{"formula": "IrRuGe", "sg": "P-62m, hexagonal", "xc": "r²SCAN", "electronic DOS in a window of about ±0.2 eV centered on the Fermi energy [states/eV per atom]": 1.007}
{"formula": "AgCuAl2", "sg": "P63mc", "xc": "HSE12s", "V/N [Å^3/atom]": 15.7}
{"formula": "Y2ScInN4", "sg": "P4mm, tetragonal", "xc": "SCAN0", "theoretical electronic band gap [eV]": 2.46}
{"formula": "Ba2LaAuO6", "sg": "Fm-3m", "xc": "PBEsol", "remark": "without LO-TO splitting", "highest phonon wavenumber at q = 0 (without LO–TO splitting) [cm⁻¹]": 699}
{"formula": "vacancy-ordered double perovskite rubidium hexabromostannate", "case": "+0.75% isotropic strain within the (001) plane", "xc": "r²SCAN", "strain-induced change in total energy [meV atom⁻¹]": 0.176, "mean in-plane stress (negative in compression) [GPa]": 0.134}
{"formula": "tetragonal platinum monosulfide", "case": "uniaxial strain ∥ [100]: -1%", "xc": "CHGNet 0.3.0 (machine-learned potential)", "lowest zone-center optical phonon frequency (negative if imaginary) [cm⁻¹]": -134.7}
{"formula": "SrCaPCl", "sg": "P3m1, trigonal", "xc": "LDA", "theoretical electronic band gap [eV]": 1.77}
{"formula": "Ga5P4Sb", "sg": "Imm2, orthorhombic", "xc": "PBEsol", "E_f [eV atom⁻¹]": -0.31}
{"formula": "ZnGeTeO6", "sg": "P312", "xc": "DD-RSH-CAM", "theoretical electronic band gap [eV]": 5.71}
{"formula": "Rh2IrSb", "sg": "I4/mmm, tetragonal", "xc": "LDA", "V/N [Å^3/atom]": 15.0}
{"formula": "H4CuO2Br2", "sg": "C2/m, monoclinic", "xc": "AM05+U+SOC", "remark": "not the ground state; doubtful", "effective mass of electrons [m_0]": 1.56}
{"formula": "Cd3NCl2I", "sg": "Pm, monoclinic", "xc": "HSE06", "theoretical lowest direct band-gap energy E_dir [eV]": 1.962}